Crystal, Symmetry, System, Functional, Remark, Result
ordered Cs3P0.5As0.5, No. 187, -, DFT-PBE, doubtful, "near-Fermi-level density of states (DOS, window half-width ≈ 0.2 eV) 0.117 states/eV per atom"
PbCuSTe, No. 160, -, r²SCAN+rVV10, -, "near-Fermi-level density of states (DOS, window half-width ≈ 0.2 eV) 0.576 states/eV per atom; mean Fermi speed 6.378 10⁵ m/s"
Bi2HfCd, No. 166, using the CdTiBi2 cell parameters, DFT (LDA), -, "near-Fermi-level density of states (DOS, window half-width ≈ 0.2 eV) 0.701 states/eV per atom; mean Fermi speed 5.239 10⁵ m/s"
GaCuSrP2, No. 119, using the BaCuGaP2 cell parameters, WC, doubtful, "near-Fermi-level density of states (DOS, window half-width ≈ 0.2 eV) 0.068 states/eV per atom"